| Formula | Symmetry | Functional | Remark | Result |
|---|---|---|---|---|
| Be₂Sn₂P₃As | C2 | HLE17 | - | directional harmonic mean hole mass ⟨1/mh*⟩⁻¹ 0.268 m0 |
| CuCd₂GaTe₄ | I-4 | DFT (r2SCAN) | - | directional harmonic mean hole mass ⟨1/mh*⟩⁻¹ 0.191 m0 |
| CdZn₃SeTeS₂ | Pmm2 | HLE16 | doubtful | directional harmonic mean hole mass ⟨1/mh*⟩⁻¹ 0.508 m0 |
| Ag₂Se₃Mo₃O₁₆ | C2 | DFT (r2SCAN) | doubtful | directional harmonic mean hole mass ⟨1/mh*⟩⁻¹ 5.554 m0 |
| ScInS₂ | P6₃/mmc | N12 | - | directional harmonic mean hole mass ⟨1/mh*⟩⁻¹ 0.303 m0; shear modulus (VRH average) 30.48 GPa; VRH Young's modulus 76.32 GPa; C11 93.61 GPa; C12 26.57 GPa |
| InAl3P3Sb | Pmm2 | DFT (r2SCAN) | doubtful | directional harmonic mean hole mass ⟨1/mh*⟩⁻¹ 0.288 m0 |
| NaCsTe | F-43m | DFT (r2SCAN) | doubtful | directional harmonic mean hole mass ⟨1/mh*⟩⁻¹ 1.957 m0 |
| Ga₂BP₃ | I-4m2 | DFT (r2SCAN) | - | directional harmonic mean hole mass ⟨1/mh*⟩⁻¹ 0.243 m0 |
| ZrPbO₄ | Cmmm | DFT (LDA) | - | directional harmonic mean hole mass ⟨1/mh*⟩⁻¹ 1.780 m0 |
| half-Heusler ZrIrSb | - | DFT (r2SCAN) | - | directional harmonic mean hole mass ⟨1/mh*⟩⁻¹ 0.338 m0 |
| Cd₂Zn₃Se₃TeS | Cm | DFT (PBEsol) | doubtful | directional harmonic mean hole mass ⟨1/mh*⟩⁻¹ 0.521 m0 |
| Zr2Pt2AlSb | I-42d | DFT (PBEsol) | doubtful | directional harmonic mean hole mass ⟨1/mh*⟩⁻¹ 0.777 m0 |